DFT results

At the hybrid DFT (HSE06) level, the O-Al pair (O$_\text{i}$–Al$_\text{La}$) in hexagonal La$_2$O$_3$ (lowest-energy configuration for each charge state) (remark: the pair may not be bound; not checked against measurements) shows a transition level ε(+/0) measured from the VBM of 1.07 eV, a shift per unit pressure of the (+1/0) defect level measured from the valence band edge, E$_T$ − E$_V$ of -38 meV/GPa and a pressure coefficient of the depth of the (+1/0) charge transition level below the conduction band edge of 43 meV/GPa.

At the LC-ωPBE-D3(BJ)/SMD//B3LYP-D4 with no outer waters level, the aqueous equilibrium [Sn(H2O)6]⁴⁺ + F⁻ ⇌ [SnF(H2O)5]³⁺ + H2O (remark: the same calculation in ωB97M-V/SMD missed its lab check; the method's mean absolute error on like measurements is 8.8 log units) shows a log10 of the stability constant at 25 °C of 31.4.

At the PBEsol (partly with r2SCAN force constants) + T-matrix and Boltzmann transport level, C on Al's site in α-Al2O3 (space group R-3c) (charge +1, C relaxed off the site, no free-carrier scattering, 1e20 defects/cm³, averaged over directions) (remark: the same calculation in r2SCAN missed its lab check on dopants that give free carriers; the defect's scattering is probably a little low) shows a κ$_L$ (300 K, boundary MFP 20 nm) of 10.1 W m⁻¹ K⁻¹, a κ$_L$ (300 K, boundary MFP 100 nm) of 15.8 W m⁻¹ K⁻¹ and a κ$_L$ (300 K, boundary MFP 1000 nm) of 23.4 W m⁻¹ K⁻¹.

According to r2SCAN+rVV10, tricarbonyl(trimethylenemethane)ruthenium adsorbed on a full inhibitor layer of trimethoxy(propyl)silane (bound by Si(nPr)(OMe)3 → SiC5H13O2* + CH2O* + ½ H2; 2.0 per nm²) on bare (110) face of molybdenum (slab cell with a surface area of 1.54 nm²) has a minimum C(molecule)–H(inhibitor) distance of 2.64 angstrom, a h(Ru) of the precursor above the uppermost heavy atom of the unperturbed layer of 1.5 angstrom and a Bader charge of the adsorbate of -0.01 e.

At the RPBE//rev-vdW-DF2 level, Al(acac)Cl* + Cl* formation from Al(acac)Cl$_2$* at the Al/Sc-terminated (111) facet of Al$_3$Sc (acac: acetylacetonate) shows an intrinsic activation energy of the surface step, from the adsorbed reactant of 0.37 eV and a TS energy vs. gas-phase reactant of 0.47 eV.

At the DFT (LDA) level, wurtzite AlN doped with 6.25% B on the cation sites (stress-free, Al$_{45}$B$_3$N$_{48}$ SQS supercell, one configuration) shows a piezoelectrically stiffened longitudinal sound velocity along the c axis of 11.10 km s⁻¹.

At the r2SCAN+rVV10 level, the reaction Si-N + NH3 → Si-NH2 + H-N of one molecule with one Si-N bond in non-crystalline SiCN hydrogenated to 21 at.% H (cell formula Si$_{46}$N$_{32}$C$_{26}$H$_{28}$) (for one typical Si–N bond of length 1.81 Å, Si bound to 3 N and 1 C, departing N bound to 3 Si, Si–N–Si angles of 113° and 121° to this bond) (remark: the glass is a bond-switching model; other bonds change too; this glass's gap and easiest reactions may be those of defects) shows a zero-point energy correction to the reaction energy (relative to the free gas and the empty glass) of 0.16 eV.

According to DFT (r2SCAN), a neutral Al-site vacancy (V$_\text{Al}$) in CuAl$_2$ (space group I4/mcm) (element-rich limits at μ$_i$ = μ$_i$(pure element) or where a vacancy formation energy reaches zero, other compounds neglected) (remark: not checked against measurements) has a formation energy under Cu-rich conditions of 1.09 eV and a formation energy under Al-rich conditions of 1.32 eV.

At the r2SCAN+rVV10//rev-vdW-DF2 level, Hf/N-terminated HfN(100) with adsorbed HfI$_2$ (remark: the same calculation in rev-vdW-DF2 missed its lab check) shows a ΔE$_f$ (vs. Hf(s), HI(g), H$_2$(g)) of -4.67 eV.

At the PBEsol ΔSCF on HSE06 geometries level, an O atom (bonded to 2 Si at 1.61 to 1.64 Å with an angle of 148°; 2.6 Å from the defect's centre; 0.4 Å into the amorphous SiO2 from the interface) at interstitial H (charge +1; 0.2 Å into the Si from the interface) in a stack of Si(001) with an overlayer of SiO$_2$ (model 2) (remark: atoms' shifts narrowly missed their lab check; one small model of the interface; includes a wider rearrangement of the stack; atoms move off their sites) shows an O 1s BE shift (reference: mean peak position inside the amorphous SiO$_2$, defect absent) of -0.37 eV, an initial-state contribution to the O 1s core-level shift relative to the mean line position inside defect-free amorphous SiO$_2$ of 0.81 eV and a screening contribution to the O 1s binding-energy shift with respect to the average inside the a-SiO$_2$ without the defect of -1.18 eV.

According to DFT (r2SCAN), ordered Sn-for-Si substitution (1 per 16 Si sites) in Si (space group Fd-3m) (F-43m Si$_{15}$Sn cell, zero net charge, [111] tensile loading, transverse and shear stresses relaxed) has a true stress at 15% elongation of 18.8 GPa, a true stress at 17.5% elongation of 19.1 GPa, a true stress at 20% elongation of 18.7 GPa and a true stress at 22.5% elongation of 16.5 GPa.

According to rev-vdW-DF2, the reaction TiF4* + AlCl2* → AlCl2F* + TiF3* on the Al-terminated Al3Ti(110) surface (remark: this method missed its lab check) has an E$_a$ relative to separately adsorbed reactants of 0.59 eV.